First-principles data

* FeTeCl7 (space group P1), at 8 GPa: r²SCAN+D3(BJ) direction-averaged hole mass m_h (harmonic mean) 1.500 m₀, largest on-site spin moment 3.803 μB
* AlB4Sb5 (space group Imm2): DFT (r2SCAN) (remark: doubtful: the gap is so narrow that the bands may be inverted) direction-averaged hole mass m_h (harmonic mean) 0.207 m₀
* CaAu2SiS4 (space group I222): DFT (r2SCAN) direction-averaged hole mass m_h (harmonic mean) 0.533 m₀
* BaAs2O4 (space group R-3m): r²SCAN+D4 direction-averaged hole mass m_h (harmonic mean) 0.935 m₀
* CaSO4 (space group I41/a), using the CaSeO4 cell parameters: DFT (PBEsol) (remark: doubtful) direction-averaged hole mass m_h (harmonic mean) 5.194 m₀
* Li2CdSTe (space group P3m1), +4.5% (0001) biaxial strain: WC direction-averaged hole mass m_h (harmonic mean) 0.343 m₀, energy difference ΔE with respect to the unstrained lattice 18.11 meV per atom, avg. in-plane stress (+ = tension) 2.861 GPa
* HfZr2S3Se3 (space group Cm): HLE16 direction-averaged hole mass m_h (harmonic mean) 0.466 m₀
* Mg3Ga2O6 (space group R3m): DFT (r2SCAN) (remark: doubtful) direction-averaged hole mass m_h (harmonic mean) 2.624 m₀
* Ge2SnCl7F (space group Cm): r²SCAN+rVV10 direction-averaged hole mass m_h (harmonic mean) 1.043 m₀
* BaSr3SeTe3 (space group Amm2), +1% biaxial strain in the (010) plane: DFT (r2SCAN) direction-averaged hole mass m_h (harmonic mean) 0.447 m₀, energy difference ΔE with respect to the unstrained lattice 1.987 meV per atom, avg. in-plane stress (+ = tension) 0.864 GPa
* GaAlSe3 (space group Cmc21), +2% uniaxial strain along [001]: BEEF-vdW (remark: doubtful: it relaxed to a cell whose proportions differ from the given one's by over 8%) direction-averaged hole mass m_h (harmonic mean) 0.713 m₀, energy difference ΔE with respect to the unstrained lattice 1.682 meV per atom, longitudinal stress in uniaxial tension (+) or compression (−) 1.505 GPa
* C3H6N6O5 (space group P21/c), under 3 GPa pressure: r²SCAN+D3(BJ) (remark: doubtful) direction-averaged hole mass m_h (harmonic mean) 5.965 m₀
* HgI (space group I4/mmm): r²SCAN+D3(BJ) direction-averaged hole mass m_h (harmonic mean) 0.581 m₀
* Sn2GeSe6 (space group R-3): r²SCAN+rVV10 direction-averaged hole mass m_h (harmonic mean) 0.399 m₀
* MgPtO3 (space group P6322): DFT (LDA) direction-averaged hole mass m_h (harmonic mean) 2.518 m₀
* AgAlGeO4 (space group C2): DFT (PBEsol) (remark: doubtful) direction-averaged hole mass m_h (harmonic mean) 4.693 m₀
* Bi2Ge2O7 (space group C2/m): mTASK direction-averaged hole mass m_h (harmonic mean) 1.194 m₀, optical transition energy (median) 8.714 eV
* TiSn3S7Se (space group R3m), ε_[0001] = -1%, uniaxial: LAK (remark: doubtful) direction-averaged hole mass m_h (harmonic mean) 1.091 m₀
* W2Mo2SeTe7 (space group P3m1), ε_[1-100] = -1%, uniaxial: TASK (remark: doubtful) direction-averaged hole mass m_h (harmonic mean) 0.709 m₀
* LaFCl2 (space group R3m), ε_[1-100] = +1%, uniaxial: r²SCAN+D3(BJ) direction-averaged hole mass m_h (harmonic mean) 1.135 m₀, energy difference ΔE with respect to the unstrained lattice 0.565 meV per atom, longitudinal stress in uniaxial tension (+) or compression (−) 0.799 GPa
* WMoAs2Br2 (space group P3m1): rev-vdW-DF2 direction-averaged hole mass m_h (harmonic mean) 1.543 m₀
* α-AgGaO2 (space group R-3m), +2.25% (0001) biaxial strain: DFT (r2SCAN) direction-averaged hole mass m_h (harmonic mean) 0.972 m₀, energy difference ΔE with respect to the unstrained lattice 11.39 meV per atom, avg. in-plane stress (+ = tension) 6.664 GPa
* LiAg2TaSe4 (space group P-42m): MS-B86bl (remark: doubtful) direction-averaged hole mass m_h (harmonic mean) 0.715 m₀
* C8H4N2Se2 (space group P21/c), using the C8H4N2S2 cell parameters: rVV10 direction-averaged hole mass m_h (harmonic mean) 2.264 m₀
* CaH4O2Br2 (space group C2/m): DFT (PBEsol) direction-averaged hole mass m_h (harmonic mean) 1.554 m₀
* LuVAsO (space group Pmma): r²SCAN+D3(BJ) direction-averaged hole mass m_h (harmonic mean) 1.213 m₀, largest on-site spin moment 2.072 μB
* Be2Zn3S5 (space group R3m): mTASK direction-averaged hole mass m_h (harmonic mean) 0.567 m₀
* C2H9N4O4P (space group Cc): HISS (remark: doubtful) direction-averaged hole mass m_h (harmonic mean) 4.865 m₀
* C5H12Cl2N2Pd (space group P212121): hybrid DFT (HSE06) (remark: doubtful) direction-averaged hole mass m_h (harmonic mean) 4.140 m₀
* AgBSi4N4 (space group P-43m): BLYP direction-averaged hole mass m_h (harmonic mean) 1.283 m₀
* MgZn5S6 (space group C222), -1% uniaxial strain along [001]: AM05 direction-averaged hole mass m_h (harmonic mean) 0.503 m₀
* In2HfZrF10 (space group Cm), using the In2ZrTiF10 cell parameters: DFT (PBEsol) (remark: doubtful) direction-averaged hole mass m_h (harmonic mean) 1.123 m₀